Simulation summary

Within r2SCAN meta-GGA, MoNi6Sb in Pmm2 is found to have a reflectance at 450 nm of 63 %, a reflectance at 550 nm of 64 %, a reflectance at 633 nm of 65 % and a reflectance at 650 nm of 64 %.

Within r2SCAN+rVV10, Ga5P3Te3 in Pmm2 is found to have a reflectance at 450 nm of 40 %, a reflectance at 550 nm of 37 %, a reflectance at 633 nm of 35 % and a reflectance at 650 nm of 35 %.

Al2InMgSr in Imm2 was studied in r2SCAN meta-GGA, where its reflectance at 450 nm equals 60 %, its reflectance at 550 nm equals 58 %, its reflectance at 633 nm equals 60 % and its reflectance at 650 nm equals 59 %.

Within r2SCAN meta-GGA, As2BaFe2 in I4/mmm is found to have a reflectance at 450 nm of 40 %, a reflectance at 550 nm of 44 %, a reflectance at 633 nm of 46 % and a reflectance at 650 nm of 47 %.

Cu2LaSn in Pmmn was studied in r2SCAN meta-GGA, where its reflectance at 450 nm equals 39 %, its reflectance at 550 nm equals 48 %, its reflectance at 633 nm equals 53 % and its reflectance at 650 nm equals 54 %.

Within r2SCAN meta-GGA, BCRh6Y2 in Fm-3m is found to have a reflectance at 450 nm of 58 %, a reflectance at 550 nm of 53 %, a reflectance at 633 nm of 53 % and a reflectance at 650 nm of 53 %.

Within r2SCAN meta-GGA, Nb13Ru3 in Amm2 is found to have a reflectance at 450 nm of 60 %, a reflectance at 550 nm of 64 %, a reflectance at 633 nm of 66 % and a reflectance at 650 nm of 66 %.

Y8As3Se5 in R-3m was studied in r2SCAN meta-GGA, where its reflectance at 450 nm equals 20 %, its reflectance at 550 nm equals 10 %, its reflectance at 633 nm equals 12 % and its reflectance at 650 nm equals 22 %.

Ga3Ir4La2Mg in P-4m2 was studied in r2SCAN meta-GGA, where its reflectance at 450 nm equals 57 %, its reflectance at 550 nm equals 51 %, its reflectance at 633 nm equals 52 % and its reflectance at 650 nm equals 52 %.

Mg3PtSr in P2_1/m was studied in r2SCAN meta-GGA, where its reflectance at 450 nm equals 63 %, its reflectance at 550 nm equals 68 %, its reflectance at 633 nm equals 71 % and its reflectance at 650 nm equals 71 %.

CaCu4Rh in F-43m was studied in r2SCAN meta-GGA, where its reflectance at 450 nm equals 68 %, its reflectance at 550 nm equals 58 %, its reflectance at 633 nm equals 65 % and its reflectance at 650 nm equals 66 %.

Within r2SCAN meta-GGA, Ga3Ni4Sc2 in Cmce is found to have a reflectance at 450 nm of 48 %, a reflectance at 550 nm of 53 %, a reflectance at 633 nm of 58 % and a reflectance at 650 nm of 59 %.